First-principles data

Q: What does harmonic transition-state theory on optB88-vdW//rev-vdW-DF2 give for the reaction cyclo[CH2CH2CHCHCH]* → CpH* + H* on Ni-terminated δ-Ni2Si(100) (axes b < a < c) (remark: the same calculation in rev-vdW-DF2 missed its lab check on barriers)?
A: The log10 of the forward rate constant in s⁻¹ at 200 °C is 10.8, the log10 of the forward rate constant in s⁻¹ at 300 °C is 11.1, the log10 of the forward rate constant in s⁻¹ at 400 °C is 11.3 and the log10 of the reverse rate coefficient in s⁻¹ per surface site at 300 °C, for unit coverages of the reacting species is 8.3.

Q: What does rev-vdW-DF2 give for the reaction HCHO* → CH2* + O* on Mo/Si-terminated tetragonal MoSi2(110) (remark: not checked against measurements)?
A: The reaction energy with each species adsorbed separately is -0.84 eV.